First-principles data

InMe3 adsorbed on Si(111), with one Cl on each top Si atom, molecular adsorbate, areal density 0.87 nm⁻²; rev-vdW-DF2//r2SCAN+rVV10 (remark: not checked against measurements; at best metastable, as a reacted form is lower in r2SCAN+rVV10); adsorption energy (negative if bound) -0.38 eV
MeOH adsorbed on amorphous SiO2 with 4.1 OH per nm², coverage 0.69 per nm², intact; r2SCAN+rVV10 (remark: this method missed its lab check; one small patch, and a learned potential made the glass; the surface is metastable, as it has a lower form); adsorption energy (negative if bound) -0.89 eV
adsorbed BF₃ on a fluorinated monoclinic HfO₂ (1̄11) surface carrying 18.3 F atoms per nm², molecular adsorbate, areal density 0.76 nm⁻²; rev-vdW-DF2//r2SCAN+rVV10 (remark: not checked against measurements; the surface is metastable, as it has a lower form; a bond of the surface opens); adsorption energy (negative if bound) -0.35 eV
thiophene adsorbed on fluorinated α-Al2O3(0001), with 15.3 bridging F per nm², molecular adsorbate, areal density 0.73 nm⁻²; r2SCAN+rVV10 (remark: not checked against measurements); adsorption energy (negative if bound) -0.35 eV